According to v2-sregTM, Y2NiPdGa in Imm2 has a N(E) within ~0.2 eV of E_F of 0.667 states/eV per atom.
At the vdW-DF level, monoclinic In3Cd2ZnTi in C2/m shows a N(E) within ~0.2 eV of E_F of 0.360 states/eV per atom.
According to PBEsol+SOC, orthorhombic FeCo5 in Cmmm has a N(E) within ~0.2 eV of E_F of 1.003 states/eV per atom, a largest local magnetic moment (spin contribution) of 2.618 μ_B and a largest orbital moment magnitude on any atom of 0.081 μ_B.
According to r²SCAN, orthorhombic AlNi2Ba2 in Immm (using the Ca2Ni2Al cell parameters) has a N(E) within ~0.2 eV of E_F of 0.650 states/eV per atom.
At the r²SCAN level, tetragonal Zn2Au4MnMg in P4/mmm shows a N(E) within ~0.2 eV of E_F of 0.287 states/eV per atom, a spin polarization near E_F of -9.77 % and a largest local magnetic moment (spin contribution) of 4.172 μ_B.
At the HSE06 level, monoclinic Ni3Co3Fe in Cm shows a N(E) within ~0.2 eV of E_F of 0.312 states/eV per atom, a spin polarization near E_F of -32.53 % and a largest local magnetic moment (spin contribution) of 3.239 μ_B.
At the PBEsol level, tetragonal Mg6PdCa in P4/mmm shows a N(E) within ~0.2 eV of E_F of 0.569 states/eV per atom.
At the r²SCAN level, tetragonal Pb2CuAgBa in P4/nmm shows a N(E) within ~0.2 eV of E_F of 0.478 states/eV per atom.
According to HSE06+D3(BJ), SbSe in Imm2 (-3% biaxial strain in the (010) plane) (remark: doubtful: the k-mesh, or the interpolation on it, may be too coarse) has a N(E) within ~0.2 eV of E_F of 0.041 states/eV per atom.
According to PBEsol, monoclinic Al2WTi2 in C2/m (-1.2% isotropic strain within the (001) plane) has a N(E) within ~0.2 eV of E_F of 0.659 states/eV per atom, a strain energy per atom of 4.254 meV atom⁻¹ and a half-trace of the in-plane stress tensor (compression negative) of -3.813 GPa.
According to MS2, tetragonal RuTiBa2O6 in P4/mmm has a N(E) within ~0.2 eV of E_F of 0.416 states/eV per atom.
According to LDA, cubic Co3Fe in Pm-3m has a N(E) within ~0.2 eV of E_F of 1.327 states/eV per atom, a mean Fermi speed of 2.576 10⁵ m/s, a spin polarization near E_F of -35.14 % and a largest local magnetic moment (spin contribution) of 2.378 μ_B.